First-principles data

Formula; Symmetry; Method; Remark; Bulk modulus divided by modulus of rigidity; Longitudinal sound velocity v_L [km/s]; Sound velocity v_T (shear mode) [km/s]; Debye sound velocity v_D [km/s]; T_D [K]; Amorphous limit of the lattice thermal conductivity [W m-1 K-1]
Al₄GeO₈; C2/m, No. 12; r2SCAN meta-GGA; -; 1.76; 9.22; 5.24; 5.82; 808; 2.4
Ba2IrTaO6; Fm-3m; r2SCAN meta-GGA; -; 1.95; 5.86; 3.23; 3.60; 452; 1.2
Ag₂YO₄; C2/c, No. 15; r2SCAN meta-GGA; -; 2.77; 5.67; 2.80; 3.14; 402; 1.2
Sc2Sn3; Fdd2; r2SCAN meta-GGA; metallic, and in good metals electrons carry most of the heat; 3.40; 3.92; 1.80; 2.03; 212; 0.51
Nb₂TiAs; I-4, No. 82; r2SCAN meta-GGA; metallic, and in good metals electrons carry most of the heat; 2.90; 5.82; 2.83; 3.18; 368; 0.97
Zn₉CuPd₂; P-1, No. 2; r2SCAN meta-GGA; metallic, and in good metals electrons carry most of the heat; 4.01; 4.22; 1.82; 2.06; 256; 0.76
Cr₂Zr; Cmcm, No. 63; r2SCAN meta-GGA; metallic, and in good metals electrons carry most of the heat; 1.72; 4.71; 2.69; 2.99; 349; 0.86
CoFe₄Si; P4/mmm, No. 123; r2SCAN meta-GGA; metallic, and in good metals electrons carry most of the heat; 1.93; 6.58; 3.64; 4.06; 541; 1.5